Simulation summary

W substituting for one Si atom at a depth of 3.3 Å in Ni/Si-terminated NiSi(010), lattice constants ordered b < a < c | r²SCAN+rVV10 on rescaled rev-vdW-DF2 geometries (remark: the same calculation in rev-vdW-DF2 missed its lab check on pure metals) | substitution energy (W taken from solid W, Si returned to solid Si) 2.61 eV | segregation energy (from the like site 5.0 Å deep, negative if this site is favored) -0.81 eV
Cu in place of one Si atom 2.7 Å below the Si-terminated hexagonal MoSi2(10-11) surface | RPBE on rescaled rev-vdW-DF2 geometries (remark: the same calculation in rev-vdW-DF2 missed its lab check on pure metals) | substitution energy (Cu taken from solid Cu, Si returned to solid Si) 1.02 eV | segregation energy (from the like site 4.5 Å deep, negative if this site is favored) -0.12 eV
CoAl(110) slab with one B atom substituted at the Al site 2.1 Å below its Al/Co-terminated surface | RPBE on rescaled rev-vdW-DF2 geometries (remark: the same calculation in rev-vdW-DF2 missed its lab check on pure metals) | substitution energy (B taken from gaseous BH3 minus 3/2 H2, Al returned to solid Al) 0.72 eV | segregation energy (from the like site 4.1 Å deep, negative if this site is favored) -0.37 eV
O_Ru in RuAl(100) (Al-terminated, site depth 4.3 Å), oxygen relaxes away from the ideal site | RPBE on rescaled rev-vdW-DF2 geometries (remark: the same calculation in rev-vdW-DF2 missed its lab check on pure metals) | substitution energy (O taken from gaseous H2O minus H2, Ru returned to solid Ru) 2.60 eV
one N atom filling a monovacancy 2.2 Å beneath the Rh(111) surface, nitrogen relaxes away from the ideal site | r²SCAN+rVV10 on rescaled rev-vdW-DF2 geometries (remark: the same calculation in rev-vdW-DF2 missed its lab check on pure metals; the slab may have a lower magnetic state) | substitution energy (N taken from gaseous NH3 minus 3/2 H2, Rh returned to solid Rh) 3.09 eV | segregation energy (from the like site 4.3 Å deep, negative if this site is favored) -0.81 eV
N in place of one Si atom in the top plane of the Si-terminated C49-TiSi2(021) surface, axes a < c < b, N relaxes off the site | r²SCAN+rVV10 on rescaled rev-vdW-DF2 geometries (remark: the same calculation in rev-vdW-DF2 missed its lab check on pure metals; the real surface would probably be partly covered by its own adatoms) | substitution energy (N taken from gaseous NH3 minus 3/2 H2, Si returned to solid Si) 0.10 eV | segregation energy (from the like site 5.4 Å deep, negative if this site is favored) -2.29 eV
Al in place of one Ni atom 0.2 Å below the Al/Ni-terminated NiAl(110) surface | RPBE on rescaled rev-vdW-DF2 geometries (remark: the same calculation in rev-vdW-DF2 missed its lab check on pure metals) | substitution energy (Al taken from solid Al, Ni returned to ferromagnetic solid Ni) 0.49 eV | segregation energy (from the like site 4.2 Å deep, negative if this site is favored) -1.12 eV
one Si atom in Mo(111) (substitutional site, top surface layer) | rev-vdW-DF2 (remark: this method missed its lab check on pure metals) | substitution energy (Si taken from solid Si, Mo returned to solid Mo) -1.63 eV | segregation energy (from the like site 5.2 Å deep, negative if this site is favored) -1.54 eV
one In atom filling a monovacancy 3.0 Å beneath the Ru(10-10) surface | rev-vdW-DF2 (remark: this method missed its lab check on pure metals) | substitution energy (In taken from gaseous InH3 minus 3/2 H2, Ru returned to solid Ru) -0.83 eV | segregation energy (from the like site 4.6 Å deep, negative if this site is favored) 0.14 eV
Si-terminated PtSi(011) surface with one Si atom at 5.1 Å depth replaced by W, lattice constants ordered b < a < c | rev-vdW-DF2 (remark: this method missed its lab check on pure metals) | substitution energy (W taken from solid W, Si returned to solid Si) 3.57 eV
Al-terminated Al$_3$Ti(110) surface with one Al atom at 1.1 Å depth replaced by S | rev-vdW-DF2 (remark: this method missed its lab check on pure metals) | substitution energy (S taken from gaseous H2S minus H2, Al returned to solid Al) -0.53 eV | segregation energy (from the like site 4.0 Å deep, negative if this site is favored) 0.13 eV
one S atom in Cu(100) (substitutional site, top surface layer), sulfur relaxes away from the ideal site | RPBE on rescaled rev-vdW-DF2 geometries (remark: the same calculation in rev-vdW-DF2 missed its lab check on pure metals) | substitution energy (S taken from gaseous H2S minus H2, Cu returned to solid Cu) -0.70 eV | segregation energy (from the like site 5.4 Å deep, negative if this site is favored) -1.76 eV
O_Nb in NbSi$_2$(10-12) (Si-terminated, site depth 3.3 Å), oxygen relaxes away from the ideal site | r²SCAN+rVV10 on rescaled rev-vdW-DF2 geometries (remark: the same calculation in rev-vdW-DF2 missed its lab check on pure metals) | substitution energy (O taken from gaseous H2O minus H2, Nb returned to solid Nb) 3.92 eV | segregation energy (from the like site 4.1 Å deep, negative if this site is favored) -0.44 eV
CoSi(100) slab with one As atom substituted at the Co site 3.0 Å below its Co/Si-terminated surface | RPBE on rescaled rev-vdW-DF2 geometries (remark: the same calculation in rev-vdW-DF2 missed its lab check on pure metals; the clean slab may be magnetic; metastable, as a structure with a displaced host atom lies over 1 eV lower) | substitution energy (As taken from gaseous AsH3 minus 3/2 H2, Co returned to ferromagnetic solid Co) 3.18 eV
one C atom filling a monovacancy 4.5 Å beneath the Ti(0001) surface, carbon relaxes away from the ideal site | r²SCAN+rVV10 on rescaled rev-vdW-DF2 geometries (remark: the same calculation in rev-vdW-DF2 missed its lab check on pure metals; magnetic, but relaxed without spin; metastable, as a structure with a displaced host atom lies over 1 eV lower) | substitution energy (C taken from gaseous CH4 minus 2 H2, Ti returned to solid Ti) 2.50 eV
Ta in place of one Co atom 3.8 Å below the Si-terminated CoSi2(111) surface, Ta relaxes off the site | rev-vdW-DF2 (remark: this method missed its lab check on pure metals; the thin clean slab is slightly more stable with its upper planes slid) | substitution energy (Ta taken from solid Ta, Co returned to ferromagnetic solid Co) 2.40 eV
one F atom in Ir(100) (substitutional site, top surface layer), fluorine relaxes away from the ideal site | r²SCAN+rVV10 on rescaled rev-vdW-DF2 geometries (remark: the same calculation in rev-vdW-DF2 missed its lab check on pure metals; the real surface reconstructs, unlike this one) | substitution energy (F taken from gaseous HF minus ½ H2, Ir returned to solid Ir) 0.56 eV | segregation energy (from the like site 3.8 Å deep, negative if this site is favored) -3.83 eV
ruthenium substituting for a single rhodium atom 0.5 Å beneath the silicon-terminated (011) surface of RhSi in the MnP structure, lattice constants ordered b < a < c | BEEF-vdW on rescaled rev-vdW-DF2 geometries (remark: the same calculation in rev-vdW-DF2 missed its lab check on pure metals) | substitution energy (Ru taken from solid Ru, Rh returned to solid Rh) 0.80 eV | segregation energy (from the like site 3.3 Å deep, negative if this site is favored) 0.27 eV
Si in place of one N atom 4.8 Å below the N-terminated ε-TaN(10-11) surface | rev-vdW-DF2 (remark: this method missed its lab check on pure metals) | substitution energy (Si taken from solid Si, N returned to gaseous NH3 minus 3/2 H2) 5.76 eV
Br substituting for one Al atom in the outermost atomic layer of Al-terminated Al$_3$Ta(110), bromine relaxes away from the ideal site | RPBE on rescaled rev-vdW-DF2 geometries (remark: the same calculation in rev-vdW-DF2 missed its lab check on pure metals) | substitution energy (Br taken from gaseous HBr minus ½ H2, Al returned to solid Al) 0.02 eV | segregation energy (from the like site 5.3 Å deep, negative if this site is favored) -4.27 eV
Mo in place of one Ni atom 4.4 Å below the Ni-terminated δ-Ni2Si(100) surface, axes b < a < c | BEEF-vdW on rescaled rev-vdW-DF2 geometries (remark: the same calculation in rev-vdW-DF2 missed its lab check on pure metals; the clean slab may be magnetic) | substitution energy (Mo taken from solid Mo, Ni returned to ferromagnetic solid Ni) 0.98 eV
Br_Ir in IrSi(011) (Si-terminated, site depth 0.6 Å), Br relaxes to an off-site position, axes chosen so that b < a < c | rev-vdW-DF2 (remark: this method missed its lab check on pure metals; metastable, as the impurity lies lower away from the site) | substitution energy (Br taken from gaseous HBr minus ½ H2, Ir returned to solid Ir) -0.07 eV
Ti in place of one Si atom 4.2 Å below the Si-terminated TaSi2(10-12) surface | rev-vdW-DF2 (remark: this method missed its lab check on pure metals) | substitution energy (Ti taken from solid Ti, Si returned to solid Si) 0.92 eV
one Ge atom filling a monovacancy 4.4 Å beneath the W(110) surface | rev-vdW-DF2 (remark: this method missed its lab check on pure metals) | substitution energy (Ge taken from solid Ge, W returned to solid W) 1.13 eV